{"compound": "SnAl₃Ga₂Ba₅", "space_group": "P6̄m2", "system": "neutral point defect Ga_Sn, 44-atom supercell", "method": "DFT (r2SCAN)", "remark": "doubtful", "electronic density of states near the Fermi level (within about 0.4 eV) [states/eV per atom]": 0.439}
{"compound": "(010) Al₃InP₂As₂ surface", "space_group": "Cm", "system": "10.0 Å thick layer", "method": "hybrid DFT (HSE06)", "calculated lowest direct bandgap [eV]": 1.919}